We ran ωB97X-D3(BJ) on the gas-phase formation of Ta(CH3O)3(OH)2 and CH3OH from Ta(CH3O)4(OH) and H2O by protonolysis and found that its entropy of reaction at 298 K and 1 bar is 21.2 J/(mol K) and its ΣZPE(products) − ΣZPE(reactants) is 4.1 kJ/mol.

When the gas-phase reaction of tetracarbonyl(cyclopentadienyl)tantalum with PH3 to form Ta(PH2)(CO)4 and cyclopentadiene is calculated with ωB97X-D3(BJ), the entropy of reaction at 298 K and 1 bar is 28.9 J/(mol K) and the ΣZPE(products) − ΣZPE(reactants) is 1.8 kJ/mol.